Nb2MoO8 (space group Cm, no. 8), (110) facet by r²SCAN -> surface energy 0.69 J/m2
Y2CoSi (space group P6_3/mmc, no. 194) by r²SCAN -> volume 23.8 Å³/atom
La3Ga2CrO9 (space group C2, no. 5), ion: O, by: vacancy, directions: 3 by r2SCAN+U (on a learned potential's structures, which DFT didn't relax again where its forces were small, with any size correction from that potential's own relaxations) (remark: here with no correction for the supercell's size) -> migration barrier for O by vacancies in all three directions 0.45 eV
ThAgAsO (space group Cmme, no. 67) by r²SCAN (remark: another defect is cheaper) -> energy of the cheapest swap of two unlike atoms 2.84 eV
Cu5GaRuV6O23 (space group P21) by r2SCAN+U+rVV10 -> magnetic moment 0.22 μB/atom
MgGa2GeN4 (space group I-42m, no. 121) by r²SCAN -> magnetic moment 0.00 μB/atom
Ca10VO4(PO4)5F2 (space group Pm, no. 6), v_O^{×} center by r²SCAN -> change of the net moment by a vacancy 0.00 μB
NdOsSi3 (space group I4mm, no. 107), (213) facet by r²SCAN -> surface energy 1.61 J/m2
LaLuSe3 (space group Pnma, no. 62) by HSE -> calculated least direct gap 1.20 eV, calculated band gap with spin-orbit coupling 1.08 eV
HfSn3O8 (space group P2/m, no. 10) by r²SCAN -> density 7.50 g/cm³, energy above competing phases 13 meV/atom, cohesive energy 5.58 eV/atom
SmSe2S (space group Cmcm, no. 63) by r2SCAN+rVV10 -> formation energy -1.50 eV/atom
U4Zr5C9 (space group C2/m, no. 12) by r2SCAN, from the Fermi surface -> mean plasma frequency 2.13 eV
Rb2BeSiTe2Se2 (space group Fdd2) by r2SCAN+rVV10 -> shear modulus 5 GPa, Young's modulus 14 GPa
nickel(II) sulfide (space group P4_2/m, no. 84), slab: large by r²SCAN -> adsorption energy of H by r2SCAN -0.30 eV
Ti3NbGaGe7 (space group Pmm2, no. 25) by r²SCAN -> magnetic moment 0.00 μB/atom
NaTlCu12Al16Th2O48 (space group Cmmm) by r²SCAN -> magnetic moment 0.00 μB/atom
SrCa2F6 (space group P-6, no. 174) by r2SCAN+rVV10 -> magnetic moment 0.00 μB/atom
titanium disilicide (space group Cmmm, no. 65), (151) facet by r²SCAN -> work function 4.11 eV [lab value: TiSi2 (Fddd): work function = 3.95 eV]
NbMnCo2 (space group Fm-3m) by the RPA on formation and cohesion (on r2SCAN's orbitals) (remark: from α-Mn and ferromagnetic hcp Co) -> formation energy by the RPA -0.10 eV per atom
Ga(NH2)F2 (space group P212121), (011) surface, against: InP by band alignment (HSE06, as a correction to r2SCAN+rVV10) (remark: about 0.4 eV more on a face of like energy) -> barrier for electrons from InP by HSE06 at the most stable face -0.01 eV, limiting barrier from InP by HSE06 -0.01 eV
RbThSnP3 (space group Cmcm, no. 63) by r2SCAN+rVV10 -> volume 30.0 Å³/atom
BaSc2Se4 (space group Pnma, no. 62) by r²SCAN -> density 4.96 g/cm³, energy above competing phases -37 meV/atom, cohesive energy 5.01 eV/atom
Ta2CoNiGe2 (space group Pmn21) by r²SCAN -> density 12.41 g/cm³, energy above competing phases 64 meV/atom, cohesive energy 5.91 eV/atom, states at Fermi level 0.39 per eV per atom
CdZn2BeS4 (space group Pmn2_1, no. 31) by r²SCAN -> magnetic moment 0.00 μB/atom
LiMgOF (space group P4/mmm, no. 123), (100) facet by r²SCAN -> surface energy 0.31 J/m2
NiNb7V7AsO32 (space group P1, no. 1) by r2SCAN+U -> bulk modulus 212 GPa
CsCl-type YRh by r²SCAN -> bulk modulus 117 GPa
La2Hg5Sn3 (space group Cmmm, no. 65), (010) facet by r²SCAN -> work function 3.93 eV
Ti4Ge4Sb3Te (space group P4/nmm, no. 129) by r2SCAN+rVV10 -> magnetic moment 0.00 μB/atom
CO2 (space group Pa-3) by r²SCAN -> calculated least direct gap 7.52 eV
Pd15Se2 (space group P-4m2, no. 115) by r2SCAN+rVV10 (remark: the magnetic order is undecided) -> largest atomic moment 0.45 μB, magnetisation 0.15 T, size of the spin polarisation at Fermi level 43 %, lead of parallel spins over the best other order 0.0 meV per magnetic atom
Cu2Si2O5 (space group C2, no. 5) by r2SCAN+U+rVV10 -> shear modulus 18 GPa, Young's modulus 41 GPa